{"formula": "BaSF", "sg": "C2/m, No. 12", "xc": "PET-MAD-S 1.6 (machine-learned potential)", "remark": "without LO-TO splitting", "top zone-centre optical mode [cm^-1]": 484}
{"formula": "ordered Si0.5Sn0.25Ge0.25", "sg": "Cc, No. 9", "case": "+2% uniaxial strain along [001]", "xc": "HSEsol", "remark": "without LO-TO splitting", "top zone-centre optical mode [cm^-1]": 486}
{"formula": "A15 AuTa3", "xc": "HSE12", "remark": "without LO-TO splitting", "top zone-centre optical mode [cm^-1]": 265}
{"formula": "AlCuBaSi2", "sg": "I-4m2, No. 119", "case": "+1.6% uniaxial strain along [001], other dimensions held", "xc": "PBEsol", "remark": "without LO-TO splitting", "top zone-centre optical mode [cm^-1]": 347}
{"formula": "In2Ba3As3P", "sg": "C2, No. 5", "xc": "r²SCAN", "remark": "without LO-TO splitting", "top zone-centre optical mode [cm^-1]": 295}
{"formula": "LiScSn2O6", "sg": "R3", "case": "+1.2% uniaxial strain along [0001]", "xc": "PET-OMat-S (machine-learned potential)", "remark": "without LO-TO splitting", "top zone-centre optical mode [cm^-1]": 641}
{"formula": "ordered WS1.5Te0.5", "sg": "Pm, No. 6", "xc": "rVV10", "remark": "without LO-TO splitting", "top zone-centre optical mode [cm^-1]": 391}
{"formula": "Al5Hf", "sg": "Cmmm, No. 65", "xc": "PBEsol", "remark": "without LO-TO splitting", "top zone-centre optical mode [cm^-1]": 323}
{"formula": "AuCd-type IrMo", "case": "-3% uniaxial strain along [001]", "xc": "MACE-MPA-0 (machine-learned potential)", "remark": "without LO-TO splitting", "top zone-centre optical mode [cm^-1]": 209}
{"formula": "Na2CsI3", "sg": "P-3m1, No. 164", "xc": "r²SCAN", "remark": "without LO-TO splitting", "top zone-centre optical mode [cm^-1]": 156}
{"formula": "Mg2Pd2Sc", "sg": "P-3m1, No. 164", "xc": "PET-OMAD-S (machine-learned potential)", "remark": "without LO-TO splitting", "top zone-centre optical mode [cm^-1]": 272}
{"formula": "ScLi2CsBr6", "sg": "R-3, No. 148", "xc": "r²SCAN+D3(BJ)", "remark": "without LO-TO splitting", "top zone-centre optical mode [cm^-1]": 318}
{"formula": "Sn2GeSTe2", "sg": "P3m1, No. 156", "case": "at 2 GPa", "xc": "PBEsol", "remark": "without LO-TO splitting", "top zone-centre optical mode [cm^-1]": 200}
{"formula": "Ba2GeAl", "sg": "R3m, No. 160", "xc": "HSE06", "remark": "without LO-TO splitting", "top zone-centre optical mode [cm^-1]": 301}
{"formula": "HfCs2Br6", "sg": "R-3m, No. 166", "xc": "PBEsol", "remark": "without LO-TO splitting", "top zone-centre optical mode [cm^-1]": 198}
{"formula": "PtAu", "sg": "P-6m2, No. 187", "xc": "PBEsol", "remark": "without LO-TO splitting", "top zone-centre optical mode [cm^-1]": 132}
{"formula": "In2GeS", "sg": "R-3m, No. 166", "xc": "r²SCAN", "remark": "without LO-TO splitting", "top zone-centre optical mode [cm^-1]": 173}
{"formula": "PdTiZr", "sg": "P4/nmm, No. 129", "xc": "optPBE-vdW", "remark": "without LO-TO splitting", "top zone-centre optical mode [cm^-1]": 282}
{"formula": "AlMoTi2", "sg": "Fm-3m, No. 225", "xc": "r²SCAN", "remark": "without LO-TO splitting", "top zone-centre optical mode [cm^-1]": 342}
{"formula": "Sc2AsTe", "sg": "R-3m", "xc": "PBEsol", "remark": "without LO-TO splitting", "top zone-centre optical mode [cm^-1]": 256}
{"formula": "MgAuCsTe2", "sg": "Cmme, No. 67", "case": "+3% biaxial strain in the (010) plane, other dimensions held", "xc": "PBEsol", "remark": "without LO-TO splitting", "top zone-centre optical mode [cm^-1]": 270}
{"formula": "HfNb2", "sg": "Cmmm", "xc": "r²SCAN", "remark": "without LO-TO splitting", "top zone-centre optical mode [cm^-1]": 204}
{"formula": "SrMgCu2Si2", "sg": "P-3m1", "xc": "HSE06", "remark": "without LO-TO splitting", "top zone-centre optical mode [cm^-1]": 296}
{"formula": "ZrScN2", "sg": "P4/mmm, No. 123", "case": "-1.5% uniaxial strain along [110], other dimensions held", "xc": "r²SCAN", "remark": "without LO-TO splitting", "top zone-centre optical mode [cm^-1]": 542}
{"formula": "Li2Al2SSe3", "sg": "C2", "xc": "HSE06", "remark": "without LO-TO splitting", "top zone-centre optical mode [cm^-1]": 419}
{"formula": "AlAu2Mg", "sg": "Cm, No. 8", "xc": "PET-OMAD-S (machine-learned potential)", "remark": "without LO-TO splitting", "top zone-centre optical mode [cm^-1]": 310}
{"formula": "PtTiS2Se2", "sg": "Cm, No. 8", "xc": "rev-vdW-DF2", "remark": "without LO-TO splitting", "top zone-centre optical mode [cm^-1]": 402}
{"formula": "LaYHgZn", "sg": "F-43m", "xc": "PBEsol", "remark": "without LO-TO splitting", "top zone-centre optical mode [cm^-1]": 130}
{"formula": "CdSnSeTe", "sg": "P6_3mc, No. 186", "case": "on the lattice of SnZnSeTe", "xc": "r²SCAN+rVV10", "remark": "without LO-TO splitting", "top zone-centre optical mode [cm^-1]": 208}
{"formula": "ordered YOCl0.5Br0.5", "sg": "P4mm, No. 99", "xc": "PBEsol", "remark": "without LO-TO splitting", "top zone-centre optical mode [cm^-1]": 542}
{"formula": "AlNaRbCsH6", "sg": "F-43m, No. 216", "case": "-1% biaxial strain in the (001) plane", "xc": "PBEsol", "remark": "without LO-TO splitting", "top zone-centre optical mode [cm^-1]": 1454}
{"formula": "Y3NO3", "sg": "R-3m, No. 166", "xc": "r²SCAN", "remark": "without LO-TO splitting", "top zone-centre optical mode [cm^-1]": 655}